| Formula | Symmetry | System | Method | Remark | Result | experimental value |
|---|---|---|---|---|---|---|
| SrYCo4O7 | C2, monoclinic | - | r2SCAN | - | total magnetic moment per atom 0.00 μB/atom | - |
| GaAlNP | P3m1, trigonal | - | PBEsol | - | average volume per atom 15.0 Å³ per atom | - |
| CrFe2Ni | P4mm, tetragonal | - | LDA | - | average DOS within approximately ±0.2 eV of the Fermi level 1.683 states/eV per atom; mean magnitude of the group velocity on the Fermi surface 2.112 10⁵ m/s; spin polarisation of the electronic states near the Fermi level -1.52 %; largest local spin magnetic moment μ_spin 2.147 μB | - |
| HfNb3O8 | I-42m, tetragonal | - | PBEsol | - | mass density 7.724 g/cm³; mean nearest-neighbour (NN) spacing 2.016 Å; cell parameter a 4.996 Å; cell parameter along the c axis 10.08 Å; average distance from the Nb site to its 4 nearest neighbors 2.016 Å | - |
| α-lithium gallate | - | -1.5% [0001] uniaxial strain, lateral dimensions fixed | PBEsol | - | mean nearest-neighbour (NN) spacing 2.030 Å; d_min(Ga–first shell) 2.001 Å; longest Ga–neighbour distance in the first coordination sphere 2.001 Å | - |
| ZrNi4Zn | F-43m, cubic | (110)-plane biaxial strain: +1.6% | PBEsol | - | mass density 8.550 g/cm³; mean nearest-neighbour (NN) spacing 2.479 Å; d_min(Ni–first shell) 2.315 Å; longest Ni–neighbour distance in the first coordination sphere 2.423 Å; (110) out-of-plane strain -1.336 % | - |
| Ga5BAsSb5 | Pmm2 | - | PBEsol | - | mass density 5.624 g/cm³; mean nearest-neighbour (NN) spacing 2.533 Å; cell parameter a 4.149 Å; b 4.169 Å; cell parameter along the c axis 17.81 Å; average distance from the B site to its 4 nearest neighbors 2.355 Å | - |
| Al2B3N5 | Fmm2, orthorhombic | - | rev-vdW-DF2 | - | average volume per atom 10.4 Å³ per atom | - |
| Ti4CN3 | Pm-3m | - | PET-OMat-S (machine-learned potential) | - | average volume per atom 9.7 Å³ per atom | - |
| FeI3O9 | P63, hexagonal | uniaxial strain ε = +0.8% along [0001] | optB88-vdW | not the ground state; doubtful | total magnetic moment per atom 0.38 μB/atom | - |
| CdInAlO4 | R3m, rhombohedral | shear strain of +4.5% between the [11-20] and [0001] directions | PBE | doubtful | hole effective mass mh* harmonically averaged over directions 2.671 mₑ | - |
| NbMoCo10 | R-3 | - | PBEsol | - | spin polarisation of the electronic states near the Fermi level -36.18 %; largest local spin magnetic moment μ_spin 1.261 μB | - |
| CdZrN2 | R-3m | - | revTPSS | - | average volume per atom 12.9 Å³ per atom | - |
| HfSSe | P3m1, trigonal | - | r2SCAN+D3(BJ)-ATM | - | lowest optical phonon frequency at Γ (imaginary shown as negative) 115.1 cm^-1 | - |
| LiBe2PbGe | P4/nmm, tetragonal | - | r2SCAN | doubtful | average DOS within approximately ±0.2 eV of the Fermi level 0.170 states/eV per atom | - |
| ordered Sc0.5Al0.5N | P3m1, trigonal | - | HSE06 | - | calculated Eg (direct) 4.494 eV | - |
| Sn4PbGe3 | Pm | - | GFN1-xTB (tight binding) | - | average volume per atom 30.4 Å³ per atom | - |
| InBN2 | P3m1, trigonal | - | PBE | - | hole effective mass mh* harmonically averaged over directions 0.393 mₑ | - |
| YAl5N6 | P3m1, trigonal | (11-20)-plane biaxial strain: +1.5% | PBE | - | calculated bandgap energy 2.54 eV | - |
| 2H-silicon carbide | P63mc, hexagonal | uniaxial strain ε = -0.5% along [0001] | rSCAN | - | calculated Eg (direct) 4.416 eV | unstrained SiC (3C, F-43m): smallest direct gap 6.0 eV (298 K) |
| CoPtNi | Imm2, orthorhombic | +1.5% [100] uniaxial strain, lateral dimensions fixed | LDA | - | average DOS within approximately ±0.2 eV of the Fermi level 1.025 states/eV per atom; mean magnitude of the group velocity on the Fermi surface 3.042 10⁵ m/s; spin polarisation of the electronic states near the Fermi level -57.14 %; largest local spin magnetic moment μ_spin 1.790 μB | - |
| ordered Ge0.5Si0.5O2 | Cmmm, orthorhombic | - | GW (G0W0@PBE) | - | calculated bandgap energy 4.94 eV | - |
| CuInF4 | R-3m | - | vdW-DF-cx | - | total magnetic moment per atom 0.02 μB/atom | - |
| PdPt3Se3Te | Pm, monoclinic | lattice fixed to that of PdPt3S3Te | PBEsol | - | lowest optical phonon frequency at Γ (imaginary shown as negative) -29.14 cm^-1 | - |